Calculated properties

diamond cubic Si (space group Fd-3m), In on Si's site next to interstitial Si, charge 0, spin 1/2, about Cs symmetry, nucleus: Si with 4 Si at 2.36 to 2.37 Å, 4.35 Å from the atom with the most spin, mean of 2 alike by DD-PBE0 on HSE06 geometries (remark: probably depends on the cell's size; the isotropic part lacks core polarization) → ²⁹Si isotropic hyperfine coupling constant -56.8 MHz, anisotropic ²⁹Si hyperfine constant b (A∥ = a + 2b) -0.85 MHz